We ran r2SCAN+rVV10 on wurtzite GaN with 16.7% Er on the cation sublattice (0 GPa, one Ga₄₀Er₈N₄₈ quasirandom supercell, lowest of the unconstrained ferroelectric switching paths found, 48 formula units) (remark: 4f levels left out) and found that its volume per cation site (at the transition state) is 24.85 Å³, its c/a ratio (at the transition state) is 1.603 and its calculated band gap (at the transition state) is 2.05 eV. We ran scalar-relativistic r2SCAN on an isolated system of one neutral indium atom and one neutral tungsten atom (ΔE = E_pair − ΣE_atom, lowest electronic state identified) (remark: not checked against measurements) and found that its interaction energy (0.9 Å apart) is 434.9 eV and its interaction energy (1 Å apart) is 272.9 eV. When the etch step F(g) → F (on its neighbour Si), with the surface's Si-Si parted (the first reaction of F• near the Si-Si back bond of (*Si)2(*SiF)SiF) on mono-F-terminated Si(100)-(2×1) (one F bonded to each dimer atom) (1.18 nm² supercell) is calculated with HSE06-D3(BJ)//r2SCAN+rVV10 with a ωB97M-V cluster correction (remark: not checked against measurements), the reaction energy (from the separated reactants to the product) is -3.21 eV. We ran PBE0-D3(BJ)/SMD//B3LYP-D4 on the Si–Si oxidation reaction between the HO₂⁻ anion and the SiHF₂–SiH₃ molecular cluster model of silicon in water (3 further explicit waters, etchant at 1 mol/L, a second alternative to the lowest path found, multistep oxidation) (remark: this method missed its lab check; rough, as a constrained structure stands in for a saddle) and found that its Gibbs energy barrier at 25 °C (largest rise from the reactants or any minimum reached first) is 68.6 kJ/mol. When a C atom (in CO; bonded to O, and to Ru of the surface) of the adsorbed product of the step Ni(CO)4 → Ni(CO)3* + CO* on clean (0001) surface of ruthenium (0.99 nm⁻² coverage) is calculated with r2SCAN ΔSCF on r2SCAN+rVV10 geometries (remark: its lab check passed, but had no case like this; the product may have lower forms), the core-level C 1s binding energy (from the Fermi level, calibrated to one measured line) is 285.57 eV. When an isolated system of one neutral lithium atom and one neutral beryllium atom (lowest-lying state found, unrestricted orbitals) is calculated with scalar-relativistic PBE0 (remark: unlike r2SCAN's), the net number of unpaired spins (0.1 Å apart) is 1, the net number of unpaired spins (0.25 Å apart) is 1 and the net number of unpaired spins (1.2 Å apart) is 1. When a C atom (in C4H10AlO; bonded to 3 H and Al) of reacted AlMe2(OiPr) (split into C4H10AlO (on Mo and O) and CH3 (on Mo)) on Mo(110)-(2×1) with 0.5 ML of O in threefold hollow sites (0.89 nm⁻² coverage) is calculated with RPBE ΔSCF on r2SCAN+rVV10 geometries (remark: its lab check passed, but had no case like this; other products may be lower; the hole is probably overscreened in this small cell), the core-level C 1s binding energy (from the Fermi level, calibrated to one measured line) is 284.43 eV. When dissociative electron ionisation of an isolated HCOF molecule giving neutral FCO, H⁺ and 2 outgoing electrons is calculated with ωB97M-V//ωB97X-D3(BJ) (remark: not checked against measurements), the thermochemical threshold energy at 0 K is 17.76 eV. When the dissociation of adsorbed CH₂NH into adsorbed CHNH and H on Rh(111) is calculated with rev-vdW-DF2 (remark: not checked against measurements), the reaction energy (each species adsorbed separately) is -0.25 eV. When the initial uptake of bis(ethylbenzene)molybdenum after the inhibitor pyridine (100 Pa; a full layer wherever it stays) on bare TiN(100) versus amorphous Al2O3 with 7.2 OH per nm² (precursor at 10 Pa) is calculated with transition-state theory on r2SCAN+rVV10 (no better than guessing on published processes) (remark: this method missed its lab check on sticking probabilities; first steps on ideal surfaces, not a film's selectivity; one patch of a glass that a learned potential made; the slab has a lower form; this approach missed its lab check on selectivity; uptake on Al2O3 may be too low; uptake on TiN(100) is rough), the log10 of the uptake rate on TiN(100) over that on Al2O3 (150 °C) is -18.4. We ran harmonic transition-state theory on RPBE//rev-vdW-DF2 on the reaction AlClF* → AlCl* + F* on Al-terminated Al3Ti(110) and found that its log10 of the forward rate constant in s⁻¹ (200 °C) is 7.2, its log10 of the forward rate constant in s⁻¹ (300 °C) is 8.2, its log10 of the forward rate constant in s⁻¹ (400 °C) is 8.9 and its log10 of the backward rate constant in s⁻¹ (300 °C, per site at unit coverages) is 11.8. When the aqueous reaction H2O2 + [Si(OH)3(OGa(OH)3)]⁻ → [Ga(OH)3(OOH)]⁻ + Si(OH)4 (undissociated species, c = 1 mol/L, pure H2O as implicit solvent only) is calculated with r2SCAN-D4/SMD//B3LYP-D4 (remark: checked against only a few measurements), the Gibbs energy of reaction at 25 °C is 21.1 kJ/mol. We ran B3LYP-D4/C-PCM on Ge–Sn bond cleavage in Ge(OH)₃-SnH₃ (a cluster model of GeSn) by HF₂⁻ in aqueous solution (3 added explicit waters, c(etchant) = 1 mol/L, along the associative path) (remark: this method missed its lab check) and found that its Gibbs energy rise at 25 °C (between the two points that set ωB97M-V's barrier) is 126.3 kJ/mol. When the gas-phase reaction MoCl3(NH2)2 → MoCl2(NH2)2 + Cl is calculated with a collision-limit estimate on ωB97M(2)//PBE0-D3(BJ) (remark: not checked against measurements), the log10 of an upper bound on the high-pressure rate constant in s⁻¹ (200 °C) is -14.0, the log10 of an upper bound on the high-pressure rate constant in s⁻¹ (300 °C) is -8.5 and the log10 of an upper bound on the high-pressure rate constant in s⁻¹ (400 °C) is -4.6. When the aqueous cleavage of the Si-O bond of Si(OH)F2-OSiH3 (a cluster model of SiO2) by OH⁻ with N(CH3)4⁺ (3 further explicit waters, etchant at 1 mol/L, its parts already together, an alternative to the lowest path found, associative path) is calculated with ωB97M-V/SMD//B3LYP-D4 (remark: this method missed its lab check), the Gibbs energy barrier at 25 °C (largest rise from the reactants or any minimum reached first) is 59.1 kJ/mol. When Gd on C's site in 4H-SiC [P63mc] (on the 2a site with 4 Si neighbours at a mean 1.89 Å) is calculated with G₀W₀@r2SCAN + r2SCAN relaxation energies (remark: a charge may not be stable; an unsure finite-size correction; the host's gap may be too narrow; not converged with the cell's size; not checked against measurements; 4f levels left out), the transition level above valence band (+5/+4) is -0.05 eV.